hydroxylated (101) face of α-cristobalite SiO₂ with 4.9 OH nm⁻² present as single silanols, band of the O-H stretch of hydrogen-bonded OH bonded to Si (one mode per cell) at the reacting site after the step O-Ru(C5H5)* + H2O + H2O → O-Ru(OH)* + CpH + H2O (earlier: RuCp2 binds at O-H and loses Cp as CpH), 1.6 nm² supercell; r²SCAN+rVV10 (remark: such values missed their lab check in r2SCAN+rVV10; the product may have lower forms); harmonic vibrational frequency: 3307 cm-1; harmonic frequency with H replaced by D: 2414 cm-1